Calculated properties

[PET-MAD-S 1.6 (machine-learned potential)] Sn2GeTe3 (P-3m1, No. 164), biaxially strained by +2% in the (11-20) plane, cell otherwise fixed: energy relative to the unstrained cell = 6.978 meV/atom, mean in-plane stress, positive in tension = 1.761 GPa
[SevenNet-l3i5 (machine-learned potential)] Nb6CoCu (Pm-3, No. 200), [001] axis strained uniaxially by +0.8%: energy relative to the unstrained cell = 0.559 meV/atom, uniaxial stress, positive in tension = 1.325 GPa
[PET-MAD-S 1.6 (machine-learned potential)] B1 MgO, [111] axis strained uniaxially by -1.5%: energy relative to the unstrained cell = 2.263 meV/atom, uniaxial stress, positive in tension = -5.285 GPa
[MACE-MPA-0 (machine-learned potential)] Sn2PbSi (R3m, No. 160), [0001] axis strained uniaxially by -1%: energy relative to the unstrained cell = 0.467 meV/atom, uniaxial stress, positive in tension = -0.457 GPa
[DFT (PBEsol)] rutile GeO2 (P42/mnm), -3.6% uniaxial strain along [001], other dimensions held: energy relative to the unstrained cell = 22.95 meV/atom, uniaxial stress, positive in tension = -21.96 GPa
[r2SCAN meta-GGA] Sn2Si7C (P1, No. 1), biaxial ε_∥ = -2.4%, (001) plane: energy relative to the unstrained cell = 13.56 meV/atom, mean in-plane stress, positive in tension = -4.502 GPa
[PET-MAD-S 1.6 (machine-learned potential)] Sc4InN5 (C2/m), -0.5% uniaxial strain along [010]: energy relative to the unstrained cell = 0.337 meV/atom, uniaxial stress, positive in tension = -1.852 GPa
[PET-MAD-S 1.6 (machine-learned potential)] SnSiGe2 (R3m, No. 160), [0001] axis strained uniaxially by +1.6%: energy relative to the unstrained cell = 2.111 meV/atom, uniaxial stress, positive in tension = 1.688 GPa